First-principles data

optB88-vdW//r2SCAN+rVV10 predicts that the reaction Hf(NMe2)4 → HfC8H24N4(H)* (in which the surface's O-H bond parts, with what it took from the surface in brackets; Hf(NMe2)4 = tetrakis(dimethylamido)hafnium) on aminated m-HfO2(001) with 3.8 bridging NH2/nm² and 3.8 bridging OH/nm² (1.06 nm² cell) (remark: not checked against measurements; the slab has a lower form) has a reaction energy to the adsorbed products relative to the separated reactants (annealed surface) of -2.02 eV.
optB88-vdW//r2SCAN+rVV10 gives the reaction HfCl4 → HfCl3* + Cl* at a full inhibitor layer of aniline (bound by aniline → C6H6N* + ½ H2; 3.5 per nm²), less one molecule per cell, on W(110), with half a layer of O in threefold hollows (2×1) (1.70 nm² cell) (remark: not checked against measurements) a reaction energy with the products still adsorbed, referenced to the separated reactants of -1.33 eV.
HSE06-D3(BJ)//r2SCAN+rVV10 gives the reaction O-H* + MoO2Cl2 → O-MoO2Cl* + HCl at a full inhibitor layer of phenylphosphonic acid (bound by PhPO3H2 + OH* → PC6H6O3* + H2O; 3.4 per nm²) on amorphous SiO2 with 4.1 OH per nm² (1.45 nm² cell) (remark: not checked against measurements; a surface atom is drawn up, over an unknown barrier; one patch of a glass that a learned potential made; the slab has a lower form) a reaction energy with the products still adsorbed, referenced to the separated reactants of 0.52 eV and a ΔE_rxn (separated reactants → separated products) of 0.44 eV.
optB88-vdW//r2SCAN+rVV10 gives the reaction MoO2Cl2 → MoO2Cl* + Cl* at a full inhibitor layer of (dimethylamino)trimethylsilane (bound by SiMe3(NMe2) → SiC3H9* + C2H6N*; 1.1 per nm²), less one molecule per cell, on (2×1)-O/Mo(110) with 1/2 ML of O at 3-fold sites (1.82 nm² cell) (remark: not checked against measurements) a reaction energy with the products still adsorbed, referenced to the separated reactants of -2.23 eV.